DFT results

1. CsYCd$_2$Br$_8$ (C2/m): r²SCAN+rVV10 shifted to the HSE06 gap direct optical absorption onset E$_{onset}$ at 1 μm⁻¹ 4.24 eV, calculated blueshift of the absorption onset from the bandgap 0.28 eV, direct optical absorption onset E$_{onset}$ at 10 μm⁻¹ 4.91 eV, direct contribution to the absorption coefficient at 589 nm 0.00 per μm, photovoltaic efficiency limit of a 0.5 μm film from direct optical transitions 0.0 %